First-principles data

DFT (r2SCAN) run on α-PtO2 (space group P-3m1) finished: hole eff. mass (directional harmonic avg.) = 2.348 m_e
SCAN run on NaLiO8Cl2 (space group Amm2) (remark: doubtful: the cell isn't fully relaxed) finished: hole eff. mass (directional harmonic avg.) = 3.800 m_e